{"formula": "underdense amorphous InGaZnO₄ of density 4.75 g/cm³", "case": "O atom (bonded to 1 In, 1 Ga and 1 Zn; 2.61 Å from the defect) at an O vacancy holding one H (charge -1; as H on metal; the missing O was bonded to 2 In and 1 Ga; nearest metals Ga at 1.9 Å, In at 2.0 Å, In at 2.2 Å, Zn at 3.3 Å and Zn at 3.4 Å)", "xc": "HSE06 on r²SCAN geometries", "remark": "such values missed their lab check; a learned potential made the glass; the structure isn't a minimum in HSE06; metals trap two of the electrons, and in HSE06 such forms are almost never as stable as charge +1", "¹⁷O quadrupole coupling C_Q (eQV_zz/h) [MHz]": 5.27}